According to r2SCAN meta-GGA, CaIr5P2 [Immm] has an electric field gradient (EFG) V_zz at calcium nuclei of 2.29 ×10²¹ V/m², a Ca quadrupolar asymmetry parameter η_Q of 0.30, an abs(C_Q) for Ca of 2.26 MHz, a highest NQR transition frequency for Ca of 0.480 MHz, an electric field gradient (EFG) V_zz at phosphorus nuclei of 6.51 ×10²¹ V/m² and a P quadrupolar asymmetry parameter η_Q of 0.26.
At the r2SCAN+U level, Tl2ZnNiF6 [P4/mmm] shows an electric field gradient (EFG) V_zz at thallium nuclei of 0.30 ×10²¹ V/m², a Tl quadrupolar asymmetry parameter η_Q of 0.68, an electric field gradient (EFG) V_zz at zinc nuclei of -0.44 ×10²¹ V/m², a Zn quadrupolar asymmetry parameter η_Q of 0.00, an abs(C_Q) for Zn of 1.30 MHz and a highest NQR transition frequency for Zn of 0.389 MHz.
According to r2SCAN+rVV10, Pb2CdBr6 [P-3] has an electric field gradient (EFG) V_zz at lead nuclei of 0.82 ×10²¹ V/m², a Pb quadrupolar asymmetry parameter η_Q of 0.00, an electric field gradient (EFG) V_zz at cadmium nuclei of 2.56 ×10²¹ V/m², a Cd quadrupolar asymmetry parameter η_Q of 0.00, an electric field gradient (EFG) V_zz at bromine nuclei of 7.54 ×10²¹ V/m² and a Br quadrupolar asymmetry parameter η_Q of 0.62.
According to r2SCAN meta-GGA, CaPdCu4 [P-6m2] has an electric field gradient (EFG) V_zz at calcium nuclei of 3.41 ×10²¹ V/m², a Ca quadrupolar asymmetry parameter η_Q of 0.00, an abs(C_Q) for Ca of 3.37 MHz, a highest NQR transition frequency for Ca of 0.722 MHz, an electric field gradient (EFG) V_zz at palladium nuclei of -6.88 ×10²¹ V/m² and a Pd quadrupolar asymmetry parameter η_Q of 0.00.
According to r2SCAN meta-GGA, Ba3Ge4Si2 [C2/m] has an electric field gradient (EFG) V_zz at silicon nuclei of 1.77 ×10²¹ V/m² and a Si quadrupolar asymmetry parameter η_Q of 0.69.
At the r2SCAN meta-GGA level, CsNaPbO3 [Cmcm] shows an electric field gradient (EFG) V_zz at cesium nuclei of 15.6 ×10²¹ V/m², a Cs quadrupolar asymmetry parameter η_Q of 0.09, an abs(C_Q) for Cs of 1.29 MHz, a highest NQR transition frequency for Cs of 0.277 MHz, an electric field gradient (EFG) V_zz at sodium nuclei of -0.37 ×10²¹ V/m² and a Na quadrupolar asymmetry parameter η_Q of 0.21.
According to r2SCAN meta-GGA, Fe3RhPd2 [Cmmm] has an electric field gradient (EFG) V_zz at rhodium nuclei of 1.29 ×10²¹ V/m², a Rh quadrupolar asymmetry parameter η_Q of 0.23, an electric field gradient (EFG) V_zz at palladium nuclei of 3.84 ×10²¹ V/m², a Pd quadrupolar asymmetry parameter η_Q of 0.10, an abs(C_Q) for Pd of 61.4 MHz and a highest NQR transition frequency for Pd of 18.4 MHz.
According to r2SCAN+rVV10, TlGaGeTe3 [Cmcm] has an electric field gradient (EFG) V_zz at germanium nuclei of 2.21 ×10²¹ V/m², a Ge quadrupolar asymmetry parameter η_Q of 0.15, an abs(C_Q) for Ge of 10.5 MHz and a highest NQR transition frequency for Ge of 1.75 MHz.
At the r2SCAN meta-GGA level, LiCuF2 [R-3m] shows an electric field gradient (EFG) V_zz at lithium nuclei of -0.014 ×10²¹ V/m², a Li quadrupolar asymmetry parameter η_Q of 0.00, an abs(C_Q) for Li of 0.014 MHz, a highest NQR transition frequency for Li of 0.007 MHz, an electric field gradient (EFG) V_zz at copper nuclei of -4.83 ×10²¹ V/m² and a Cu quadrupolar asymmetry parameter η_Q of 0.00.
According to r2SCAN meta-GGA, Ba6Ag5Sn [Immm] has an electric field gradient (EFG) V_zz at tin nuclei of 5.45 ×10²¹ V/m² and a Sn quadrupolar asymmetry parameter η_Q of 0.93.
According to r2SCAN meta-GGA, Sm2NiGa9Ge2 [P4/nmm] has an electric field gradient (EFG) V_zz at nickel nuclei of -0.89 ×10²¹ V/m², a Ni quadrupolar asymmetry parameter η_Q of 0.00, an abs(C_Q) for Ni of 3.47 MHz and a highest NQR transition frequency for Ni of 1.73 MHz.
According to r2SCAN meta-GGA, EuRh2 [Fd-3m] has an electric field gradient (EFG) V_zz at europium nuclei of 0.00 ×10²¹ V/m², an electric field gradient (EFG) V_zz at rhodium nuclei of -5.07 ×10²¹ V/m² and a Rh quadrupolar asymmetry parameter η_Q of 0.00.
According to r2SCAN meta-GGA, SrPdAgGa2 [P4/nmm] has an electric field gradient (EFG) V_zz at strontium nuclei of -0.57 ×10²¹ V/m², a Sr quadrupolar asymmetry parameter η_Q of 0.00, an abs(C_Q) for Sr of 4.23 MHz, a highest NQR transition frequency for Sr of 0.705 MHz, an electric field gradient (EFG) V_zz at palladium nuclei of 6.17 ×10²¹ V/m² and a Pd quadrupolar asymmetry parameter η_Q of 0.00.
At the r2SCAN meta-GGA level, Mg3Ni2Rh [P-3m1] shows an electric field gradient (EFG) V_zz at rhodium nuclei of -0.48 ×10²¹ V/m² and a Rh quadrupolar asymmetry parameter η_Q of 0.00.
According to r2SCAN meta-GGA, Ni7Pd [P-6m2] has an electric field gradient (EFG) V_zz at palladium nuclei of -0.86 ×10²¹ V/m², a Pd quadrupolar asymmetry parameter η_Q of 0.00, an abs(C_Q) for Pd of 13.8 MHz and a highest NQR transition frequency for Pd of 4.14 MHz.
According to r2SCAN meta-GGA, CuCo3S8 [R-3] has an electric field gradient (EFG) V_zz at copper nuclei of 0.69 ×10²¹ V/m², a Cu quadrupolar asymmetry parameter η_Q of 0.00, an abs(C_Q) for Cu of 3.70 MHz, a highest NQR transition frequency for Cu of 1.85 MHz, an electric field gradient (EFG) V_zz at cobalt nuclei of 1.89 ×10²¹ V/m² and a Co quadrupolar asymmetry parameter η_Q of 0.98.
According to r2SCAN+U, SrCuHg2F8 [P-1] has an electric field gradient (EFG) V_zz at strontium nuclei of -3.20 ×10²¹ V/m², a Sr quadrupolar asymmetry parameter η_Q of 0.40, an abs(C_Q) for Sr of 23.6 MHz, a highest NQR transition frequency for Sr of 3.88 MHz, an electric field gradient (EFG) V_zz at copper nuclei of -16.9 ×10²¹ V/m² and a Cu quadrupolar asymmetry parameter η_Q of 0.13.
According to r2SCAN+rVV10, C8H16Br4S4Sn [Cmcm] has an electric field gradient (EFG) V_zz at tin nuclei of 4.97 ×10²¹ V/m² and a Sn quadrupolar asymmetry parameter η_Q of 0.79.
According to r2SCAN meta-GGA, Ni8Zn2In [C2/m] has an electric field gradient (EFG) V_zz at zinc nuclei of -1.26 ×10²¹ V/m², a Zn quadrupolar asymmetry parameter η_Q of 0.47, an abs(C_Q) for Zn of 3.70 MHz, a highest NQR transition frequency for Zn of 1.07 MHz, an electric field gradient (EFG) V_zz at indium nuclei of 1.67 ×10²¹ V/m² and an In quadrupolar asymmetry parameter η_Q of 0.55.
At the r2SCAN meta-GGA level, Cs4YF7 [C2/m] shows an electric field gradient (EFG) V_zz at yttrium nuclei of 8.60 ×10²¹ V/m² and an Y quadrupolar asymmetry parameter η_Q of 0.37.
According to r2SCAN meta-GGA, TaRhGa [P-62m] has an electric field gradient (EFG) V_zz at tantalum nuclei of -14.6 ×10²¹ V/m², a Ta quadrupolar asymmetry parameter η_Q of 0.88, an abs(C_Q) for Ta of 1118 MHz, a highest NQR transition frequency for Ta of 220 MHz, an electric field gradient (EFG) V_zz at gallium nuclei of 6.06 ×10²¹ V/m² and a Ga quadrupolar asymmetry parameter η_Q of 0.27.
At the r2SCAN meta-GGA level, Ga2Sn [Fd-3m] shows an electric field gradient (EFG) V_zz at gallium nuclei of -2.24 ×10²¹ V/m², a Ga quadrupolar asymmetry parameter η_Q of 0.00, an abs(C_Q) for Ga of 9.28 MHz, a highest NQR transition frequency for Ga of 4.64 MHz and an electric field gradient (EFG) V_zz at tin nuclei of 0.00 ×10²¹ V/m².
According to r2SCAN+rVV10, C4H4N6S2 [C2/c] has an electric field gradient (EFG) V_zz at sulfur nuclei of -29.5 ×10²¹ V/m², a S quadrupolar asymmetry parameter η_Q of 0.58, an abs(C_Q) for S of 49.6 MHz and a highest NQR transition frequency for S of 26.1 MHz.
According to r2SCAN meta-GGA, Ba2SrIn [P4mm] has an electric field gradient (EFG) V_zz at strontium nuclei of 0.77 ×10²¹ V/m², a Sr quadrupolar asymmetry parameter η_Q of 0.00, an abs(C_Q) for Sr of 5.65 MHz, a highest NQR transition frequency for Sr of 0.941 MHz, an electric field gradient (EFG) V_zz at indium nuclei of -6.33 ×10²¹ V/m² and an In quadrupolar asymmetry parameter η_Q of 0.00.
At the r2SCAN meta-GGA level, La2Pt4Ga3P [P-4m2] shows an electric field gradient (EFG) V_zz at lanthanum nuclei of -3.87 ×10²¹ V/m², a La quadrupolar asymmetry parameter η_Q of 0.39, an abs(C_Q) for La of 19.3 MHz, a highest NQR transition frequency for La of 4.06 MHz, an electric field gradient (EFG) V_zz at phosphorus nuclei of -2.52 ×10²¹ V/m² and a P quadrupolar asymmetry parameter η_Q of 0.00.
According to r2SCAN meta-GGA, Li2BiIO6 [R-3] has an electric field gradient (EFG) V_zz at lithium nuclei of 0.162 ×10²¹ V/m², a Li quadrupolar asymmetry parameter η_Q of 0.00, an abs(C_Q) for Li of 0.156 MHz, a highest NQR transition frequency for Li of 0.078 MHz, an electric field gradient (EFG) V_zz at bismuth nuclei of -16.9 ×10²¹ V/m² and a Bi quadrupolar asymmetry parameter η_Q of 0.00.
At the r2SCAN meta-GGA level, CsCeO(AsO4) [C2/c] shows an electric field gradient (EFG) V_zz at arsenic nuclei of 1.47 ×10²¹ V/m², an As quadrupolar asymmetry parameter η_Q of 0.60, an abs(C_Q) for As of 11.1 MHz and a highest NQR transition frequency for As of 5.86 MHz.
At the r2SCAN meta-GGA level, LaZnGa6 [P4/mmm] shows an electric field gradient (EFG) V_zz at lanthanum nuclei of -1.53 ×10²¹ V/m², a La quadrupolar asymmetry parameter η_Q of 0.00, an abs(C_Q) for La of 7.63 MHz, a highest NQR transition frequency for La of 1.63 MHz, an electric field gradient (EFG) V_zz at zinc nuclei of -0.22 ×10²¹ V/m² and a Zn quadrupolar asymmetry parameter η_Q of 0.00.
According to r2SCAN+rVV10, CsRb2Np3S8 [R3m] has an electric field gradient (EFG) V_zz at cesium nuclei of -11.6 ×10²¹ V/m², a Cs quadrupolar asymmetry parameter η_Q of 0.05, an abs(C_Q) for Cs of 0.962 MHz and a highest NQR transition frequency for Cs of 0.206 MHz.
At the r2SCAN meta-GGA level, Rb3VO3Se [P21/m] shows an electric field gradient (EFG) V_zz at vanadium nuclei of 6.27 ×10²¹ V/m², a V quadrupolar asymmetry parameter η_Q of 0.07, an abs(C_Q) for V of 7.88 MHz, a highest NQR transition frequency for V of 1.69 MHz, an electric field gradient (EFG) V_zz at selenium nuclei of 11.3 ×10²¹ V/m² and a Se quadrupolar asymmetry parameter η_Q of 0.02.
At the r2SCAN+rVV10 level, Ba2Sr3As4 [P2_1/c] shows an electric field gradient (EFG) V_zz at barium nuclei of -10.3 ×10²¹ V/m², a Ba quadrupolar asymmetry parameter η_Q of 0.51, an abs(C_Q) for Ba of 59.0 MHz and a highest NQR transition frequency for Ba of 30.7 MHz.
According to r2SCAN meta-GGA, U2VS6 [P2_1/c] has an electric field gradient (EFG) V_zz at vanadium nuclei of 4.62 ×10²¹ V/m², a V quadrupolar asymmetry parameter η_Q of 0.89, an abs(C_Q) for V of 5.81 MHz and a highest NQR transition frequency for V of 1.14 MHz.